DFT results

| Formula | Symmetry | Case | Method | Remark | Result |
|---|---|---|---|---|---|
| cubic boron nitride | - | pair made of B-site C and B-site C (C_B–C_B), lowest-energy configuration for each charge state | HSE06 | not checked against measurements | ΔE^f (q = 0, hydrostatic, ΔV/V_0 = -1.5%) 89 meV; ΔE^f (q = 0, hydrostatic, ΔV/V_0 = +1.5%) -92 meV; change in defect formation energy at -2% biaxial strain in the (001) plane, most favorable orientation, charge state 0 13 meV; change in defect formation energy at +2% biaxial strain in the (001) plane, most favorable orientation, charge state 0 -282 meV; change in defect formation energy at -1% strain under uniaxial stress along [110] for charge state 0, most favorable orientation -83 meV; change in defect formation energy at +1% strain under uniaxial stress along [110] for charge state 0, most favorable orientation -100 meV |
| monoclinic hafnium dioxide | P21/c, no. 14 | pair made of Hf-site Y and O-site F (Y_Hf–F_O), lowest-energy configuration for each charge state | HSE06 | not checked against measurements | ΔE^f (q = 0, hydrostatic, ΔV/V_0 = -1.5%) 125 meV; ΔE^f (q = 0, hydrostatic, ΔV/V_0 = +1.5%) -129 meV; change in defect formation energy at -2% biaxial strain in the (001) plane for charge state 0 215 meV; change in defect formation energy at +2% biaxial strain in the (001) plane for charge state 0 -221 meV; formation energy relative to the unstrained crystal at -1% strain under [100] uniaxial stress, defect charge 0 43 meV; formation energy relative to the unstrained crystal at +1% strain under [100] uniaxial stress, defect charge 0 -48 meV |